{"formula": "orthorhombic HfSc2O", "sg": "Cmmm, orthorhombic", "xc": "SevenNet-0 (machine-learned potential)", "E_form [eV atom⁻¹]": -1.50}